Computed values

| formula | space group | case | theory | remark | result |
|---|---|---|---|---|---|
| HfO8Ru2Ti | P4mm, No. 99 | - | PBEsol | - | average electron effective mass 1.92 mₑ |
| Li2O6SbTa | R3, No. 146 | - | PBEsol | - | Hill shear modulus 99.60 GPa; modulus of elasticity (Hill average) 239.8 GPa; C11 247.4 GPa; C12 47.48 GPa; C13 91.54 GPa |
| Al4CHf8N3 | P-3m1, No. 164 | biaxial ε∥ = +3%, (0001) plane | PBEsol | - | density of states N(E) averaged over approximately EF ± 0.4 eV 0.331 states/eV per atom; mean in-plane stress σ∥ (positive = tensile) 8.355 GPa |
| LiMg2Pt | Fm-3m | +2% biaxial strain in the (111) plane | PET-OMAD-S (machine-learned potential) | - | strain energy Es 6.227 meV atom⁻¹; mean in-plane stress σ∥ (positive = tensile) 3.019 GPa |
| Mg2O6SnTi | R3, No. 146 | - | PBEsol | - | ΔEf -2.61 eV atom⁻¹ |
| AsIn2N | P3m1, No. 156 | biaxial ε∥ = -0.5%, (0001) plane | PBE | - | atomic volume 22.1 Å³ per atom |
| C2GeSi | R3m, No. 160 | pressurized to 1 GPa | HSE06@PBE | - | theoretical bandgap 1.64 eV |
| NbO8Ta2W | C2/m, No. 12 | biaxial ε∥ = +2.4%, (001) plane | PBE | - | atomic volume 12.0 Å³ per atom |
| Ge2Si | C2/m | - | PBE | - | atomic volume 22.7 Å³ per atom |
| NiPY | P63/mmc, No. 194 | - | PBE | - | ΔEf -1.25 eV atom⁻¹ |
| TiTaC2 | R-3m | +3.6% shear strain between [11-20] and [0001] | PBEsol | - | mean NN distance 2.146 angstrom; shortest center-to-vertex distance in the Ti coordination polyhedron 2.137 angstrom; longest center-to-vertex distance in the Ti coordination polyhedron 2.212 angstrom |
| LaIr3Si2 | P6/mmm | - | vdW-DF | without LO-TO splitting | highest phonon wavenumber at q = 0 (without LO–TO splitting) 400 cm-1 |
| CaH2O2 | - | sheet, -1.5% biaxial strain in its plane | PBE | - | min. optical phonon freq. at Γ (imag. as negative) 237.2 cm-1 |
| LiNaNb2O6 | R3, No. 146 | - | WC | - | theoretical bandgap 3.22 eV |
| CaHfO2Se | Amm2, No. 38 | pressurized to 10 GPa | PBE | - | atomic volume 16.7 Å³ per atom |
| Ba3O9Ti2Zr | Cmm2, No. 35 | pressurized to 5 GPa | PBEsol | - | unit-cell edge length a 5.652 angstrom; lattice constant b 16.96 angstrom; cell length c 4.091 angstrom; mass per unit volume 6.291 g/cm³; mean NN distance 2.099 angstrom; shortest center-to-vertex distance in the Ba coordination polyhedron 2.750 angstrom |
| GeHfMn | P-62m, No. 189 | - | r2SCAN | - | density of states N(E) averaged over approximately EF ± 0.2 eV 0.334 states/eV per atom; degree of spin polarisation around EF 44.90 %; maximum site-projected spin moment 3.092 Bohr magnetons |
| C2O8PbSi | P3m1, No. 156 | - | PBE | doubtful: it includes the strain energy of another functional's geometry | ΔEf -0.71 eV atom⁻¹ |
| CdRbSb | P4/nmm, No. 129 | biaxial ε∥ = -1.2%, (001) plane | LDA | - | strain energy Es 1.629 meV atom⁻¹; mean in-plane stress σ∥ (positive = tensile) -0.698 GPa |
| C5GeSi5Sn | R3, No. 146 | +2% (0001) biaxial strain, out-of-plane dimension fixed | RPBE | - | theoretical lowest direct bandgap 1.875 eV |
| B2 CoFe | - | - | r2SCAN | doubtful: it includes the strain energy of another functional's geometry | relative energy E_rel vs. the CuPt-type polymorph -276.4 meV atom⁻¹ |
| AuCu2In | F-43m, No. 216 | - | r²SCAN+D3(BJ) | - | atomic volume 15.3 Å³ per atom |
| FePtNi6 | P4/mmm | +3% uniaxial strain along [100] | PBEsol | - | cell length c 6.991 angstrom; mass per unit volume 11.15 g/cm³; mean NN distance 2.450 angstrom; shortest center-to-vertex distance in the Pt coordination polyhedron 2.535 angstrom; longest center-to-vertex distance in the Pt coordination polyhedron 2.576 angstrom; average strain perpendicular to the loading direction -1.044 % |
| WMo3S6Se2 | Cm | at 6 GPa | GFN1-xTB (tight binding) | doubtful | average electron effective mass 0.79 mₑ |
| AlB2In3N6 | P31m, No. 157 | - | r2SCAN | - | hole effective mass mh* harmonically averaged over directions 0.490 mₑ |
| BLiSe4Si | I-4, No. 82 | - | PBEsol | - | hole effective mass mh* harmonically averaged over directions 0.541 mₑ; Hill shear modulus 19.05 GPa; modulus of elasticity (Hill average) 49.04 GPa; C11 65.15 GPa; C12 13.54 GPa |
| MoRu11 | R32, No. 155 | under uniaxial strain of -0.5% in the [1-100] direction | vdW-DF | - | density of states N(E) averaged over approximately EF ± 0.4 eV 0.920 states/eV per atom |
| Cl6NiOs | C2, No. 5 | - | LDA | - | ΔEf -0.74 eV atom⁻¹ |
| Pd5GaAs | P4/mmm | -0.5% uniaxial strain along [110] | PBEsol | - | atomic volume 15.1 Å³ per atom |
| Ge3Mo2Nb2Si5 | Amm2, No. 38 | - | MACE-MPA-0 (machine-learned potential) | - | bulk modulus 186 GPa |
| Al7As2N2P3 | Imm2, No. 44 | under uniaxial strain of +2% in the [001] direction | PET-OMat-S (machine-learned potential) | - | atomic volume 18.0 Å³ per atom |
| Cd3Mg2O8Zn3 | P3m1, No. 156 | under uniaxial strain of +2.4% in the [0001] direction | PBE | - | theoretical lowest direct bandgap 0.337 eV |